According to DD-PBE0 on HSE06 geometries, Ge on Ga's site next to Ti on Ga's site in β-Ga2O3 (space group C2/m) (charge +1, spin 1/2, on the Ga site with 4 O at a mean 1.84 Å and the Ga site with 6 O at a mean 2.00 Å, about C1 symmetry, nucleus: Ga with 6 O at 1.93 to 2.04 Å, 3.11 Å from the atom with the most spin) has a ⁶⁹Ga quadrupole coupling constant of 14.7 MHz and an atomic spin population (Voronoi partitioning) of 0.004 electrons.
According to PBEsol on HSE06 geometries, As$_\text{N}$-Cd$_\text{Ga}$ in GaN (charge 0, spin 1/2, about Cs symmetry, nucleus: Ga with 3 N at 1.92 to 1.94 Å and 1 As at 2.27 Å, 2.27 Å from the atom with the most spin, mean of 2 alike) has a ⁶⁹Ga quadrupole coupling constant of 12.0 MHz and an atomic spin population (Voronoi partitioning) of 0.011 electrons.